hexagonal close-packed lutetium, under uniaxial strain of -2% in the [0001] direction by PBEsol → lattice constant a 3.455 Å, lattice constant c 5.241 Å, density 10.72 g/cm³, mean distance to the nearest neighbour 3.294 Å, shortest distance from Lu to its first shell of neighbours 3.294 Å, longest distance from Lu to its first shell of neighbours 3.455 Å; vs experimental value: unstrained Lu (cph, P63/mmc): a = 3.5, c = 5.55 Å; unstrained Lu (hcp, P63/mmc): density 9.84 g/cm³